First-principles data

| compound | space group | case | functional | remark | result |
|---|---|---|---|---|---|
| Sb_Ti in a-Ti47N33O20 | - | averaged over sites | r²SCAN | a learned potential made the glass | net Bader charge of Sb 0.39 e; QTAIM atomic volume of Sb 19.6 Å3; local moment on the Sb atom 0 Bohr magnetons; shortest interatomic distance from Sb 2.15 Å |
| alpha-quartz SiO2 | P3221 | Ge on Si's site next to interstitial Li, charge 0, spin 1/2, about C1 symmetry, nucleus: O with 1 Si at 1.60 Å and 1 Ge at 1.78 Å, 1.78 Å from the atom with the most spin | HSE06 | this charge is never the stable one | PAW-sphere p spin population of the atom 0.051 electrons |
| bixbyite In2O3 | - | indium-site osmium (Os_In), charge +3, spin 1, on the In site with 6 O at a mean 2.19 Å, about C2 symmetry, nucleus: In with 6 O at 2.13 to 2.41 Å, 3.43 Å from the atom with the most spin, mean of 2 alike | r2SCAN on HSE06 geometries | the isotropic part lacks core polarization | ¹¹⁵In isotropic hyperfine constant 56.4 MHz; axial hyperfine parameter b for indium-115 (with A∥ = a + 2b) 1.96 MHz |
| a bilayer of GaSe-type Ga2SSe (Se-Ga-Ga-S from the bottom) on SnS2 in AbC AccA stacking | - | sites lettered from the bottom, anions in capitals, strained to a common lattice | optB86b-vdW | not checked against measurements | potential step (top vacuum minus bottom vacuum) -123.1 mV; interlayer shear mode of rigid layers 17.3 1/cm; ω_LBM (rigid layers) 30.2 1/cm |
| (10-10) surface of AlN with one NH2 group on each outermost aluminum atom and one hydrogen atom on each outermost nitrogen atom | - | reaction N-AlEt2* + NH2 → N-AlEt(CH2CH2)* + NH3 (hydrogen abstraction by a radical; following N-H* + AlEt3 → N-AlEt2* + C2H6; the grafted Al is bonded to one N and one NH2 of the surface), cell area 0.93 nm² | r2SCAN+rVV10 | not checked against measurements | E(TS) − E(adsorbed reactants) 0.31 eV; transition state energy ETS referenced to the non-interacting reactants -0.10 eV; backward activation energy from the adsorbed product complex 0.99 eV; overall energy barrier including desorption (largest rise from any state to a subsequent one) 0.44 eV |
| wurtzite GaN | P63mc | Sn on Ga's site next to interstitial H, net spin 1 μB at charge +1 and 0 μB at charge 0, in a metastable form at charge 0 | DD-r2SCAN | one charge is never the lowest (negative U) | configuration coordinate displacement ΔQ for the +1/0 transition 2.11 amu^½ Å; max. atomic displacement, +1/0 0.28 Å |
| bare Si0.5Ge0.5(100), with buckled dimers (p(2×2)) | - | one impact of a neutral 35 eV Ar atom, incident along the normal, aimed at a point 0.1 Å from the middle of the widest gap between the top atoms, on a line that passes 0.51 Å from Ge 2.9 Å below the top and 1.52 Å from Ge 4.3 Å below the top, slab at 0 K, depths below the host's highest atom, negative above it | r2SCAN molecular dynamics | one trajectory, not a mean | potential energy change at 33.8 fs 21.07 eV; potential energy change at 35.4 fs 19.36 eV; potential energy change at 64.6 fs 12.36 eV; potential energy change at 102.1 fs 15.88 eV; potential energy change at 123.3 fs 19.33 eV; potential energy change at 154.6 fs 17.88 eV |
| Cl diffusion along the Σ9 (221)[1-10] symmetric tilt grain boundary in fcc Cu | - | - | r²SCAN | this method missed its lab check | substitutional Cl energy relative to the most stable Cl site there 0.00 eV; energy of the Cl–vacancy pair on the Cu lattice sites above the Cl ground-state configuration there 0.00 eV; energy penalty for Cl as an interstitial or interstitialcy relative to its most stable state there 0.68 eV |
| gaseous MoCl5(thf)⁻ | - | triplet, anion of: pentachloro(tetrahydrofuran)molybdenum | B2GP-PLYP-D3(BJ)//ωB97X-D3(BJ) | the singlet is spin-contaminated, so the true gap is probably about twice this | singlet energy relative to the triplet (without ZPE) 0.37 eV |
| amorphous In-Zn oxide (In:Zn = 1:3) | - | In atom (neighbours O at 2.05, 2.17, 2.19, 2.27 and 2.29 Å; nearest metal Zn at 2.96 Å; 3.04 Å from the defect) at interstitial H (charge +1; as a hydroxyl; nearest metals Zn at 2.3 Å, Zn at 2.5 Å, In at 2.8 Å, In at 2.8 Å and In at 3.0 Å) | HSE06 on r2SCAN geometries | such values missed their lab check, which had only other elements; a learned potential made the glass; includes a lasting rearrangement of the glass; the sign means little, as η is near 1 | C_Q (e²qQ/h) of ¹¹⁵In 202 MHz; η (EFG) 1 |
| reconstructed OH-terminated amorphous InGaZnO4 surface with 5.2 HF/nm² added | - | recoil ejection of F from the surface, PKA: F with 1 F–Zn bond to the surface, depth from topmost atom: 0.69 Å, E_PKA = 6.383 eV, direction: outward normal, cell: 1.16 nm², temperature: 0 K, one trajectory | r2SCAN molecular dynamics | the fragment may still share charge with the slab where its flight was stopped; a learned potential made the glass | attractive force drawing F back to the surface after 56.75 fs 0.82 eV/Å; attractive force drawing F back to the surface after 67.25 fs 0.55 eV/Å; attractive force drawing F back to the surface after 79.25 fs 0.28 eV/Å |
| gas-phase reaction of IrH(CO)3 with CH4 giving the oxidative-addition product IrH2(CH3)(CO)3 | - | - | PBE0-D3(BJ)//ωB97X-D3(BJ) | the same calculation in ωB97M-V missed its lab check on transition metals' reaction enthalpies | ΔHr(T = 298 K) 4.5 kJ/mol |
| decomposition of surface-bound Ir(cyclo-C(CH2CH2)CHCHCHCH) to adsorbed Ir and adsorbed cyclo-C(CH2CH2)CHCHCHCH on iridium (100) | - | - | harmonic transition-state theory on r2SCAN+rVV10//rev-vdW-DF2 | the same calculation in rev-vdW-DF2 missed its lab check on barriers; an adsorbate's ring lies on the surface, and has nearly left its metal; the surface itself rearranges; the barrier may be far too high, as the path may not begin at the reactant's lowest pose; only an estimate, as no saddle converged | log10 of the rate constant of the forward reaction in s⁻¹ at 200 °C 4.9; log10 of the rate constant of the forward reaction in s⁻¹ at 300 °C 6.2; log10 of the rate constant of the forward reaction in s⁻¹ at 400 °C 7.1 |
| CHf | Fm-3m, no. 225 | Li impurity, chemical potentials bounded by the elemental phases or spontaneous vacancy formation, competing compounds not considered | RPBE on r2SCAN geometries | not checked against measurements | activation energy for interstitial diffusion at equilibrium under Hf-rich conditions, referenced to the most stable site 1.50 eV; activation energy for interstitial diffusion at equilibrium under C-rich conditions, referenced to the most stable site 1.50 eV |
| AlCV2 | P63/mmc, no. 194 | vanadium-site cadmium (Cd_V) | r²SCAN | not checked against measurements | heat of solution of cadmium (references: bulk Cd and bulk V) 3.94 eV |
| a-LaAlO3 | - | reaction Al-O + H2S → Al-SH + H-O of one molecule with one Al-O bond, at one 1.73 Å bond chosen for a low-energy saddle point, where the Al under attack has 4 O neighbours and the leaving O has 2 Al and 1 La, its other bonds lying at 114° and 138° to this one | PBE0-D3(BJ) on r2SCAN+rVV10 geometries | barely checked against measurements; a learned potential made the glass; other bonds change too; probably about 0.2 eV too low, to judge by coupled cluster on molecules; the search is unsure in glasses with a metal; the attacked bond doesn't fully break | barrier to reaction from the molecule's energetically most favourable state beside the bond 0.04 eV |